a single hole in the corundum polymorph of Al2O3 subjected to −2% and 0% strains was studied in HSE with exact exchange tuned to Koopmans' condition for each design, where its energy lowering from the delocalized to the self-trapped state equals 0.659 eV, its activation energy for hopping equals 0.134 eV, its optical trap depth E_opt equals 2.44 eV and its energy remaining after the hole is removed equals 0.000 eV.

a hole in rutile SnO2 at strains of +1% and −3% was studied in our DFT code (PBEsol+U), where its energy lowering from the delocalized to the self-trapped state equals 0.931 eV, its activation energy for hopping equals 0.489 eV and its optical trap depth E_opt equals 2.42 eV.

an excess hole in strained rutile-structured GeO2 (ε = +1.3%, +1.3%) was studied in VASP (tuned hybrid, single points), where its energy lowering from the delocalized to the self-trapped state equals 0.0851 eV, its activation energy for hopping equals 0.293 eV and its optical trap depth E_opt equals 1.63 eV.

Within our DFT code (PBEsol+U), a hole in MgO is found to have an energy lowering from the delocalized to the self-trapped state of 0.254 eV, an activation energy for hopping of 0.370 eV and an optical trap depth E_opt of 1.84 eV.

a single hole in the corundum polymorph of Ga2O3 subjected to +3% and −3% strains was studied in our DFT code (PBEsol+U), where its energy lowering from the delocalized to the self-trapped state equals 1.03 eV, its activation energy for hopping equals 0.505 eV and its optical trap depth E_opt equals 2.80 eV.

Within HSE with exact exchange tuned to Koopmans' condition for each design, a single hole in the corundum polymorph of In2O3 subjected to +2% and 0% strains is found to have an energy lowering from the delocalized to the self-trapped state of 0.480 eV, an activation energy for hopping of 0.155 eV, an optical trap depth E_opt of 1.71 eV and an energy remaining after the hole is removed of 0.000 eV.